First-principles data

At the HSE06 on r2SCAN geometries level, an O atom (neighbours Ga at 1.82 Å (which has 4 O), Ga at 1.89 Å (4 O), In at 2.18 Å (6 O); 2.99 Å from the defect) at an O vacancy holding one H (charge +1; as H on metal; the missing O was bonded to 1 Ga and 2 Zn; nearest metals Ga at 1.7 Å, Zn at 2.0 Å, Ga at 3.0 Å, Zn at 3.1 Å and Ga at 3.7 Å) in low-density amorphous InGaZnO₄ (5.53 g/cm³) (remark: such values missed their lab check; a learned potential made the glass) shows a C_Q (e²qQ/h) of ¹⁷O of 4.95 MHz and an electric field gradient asymmetry parameter of 0.43.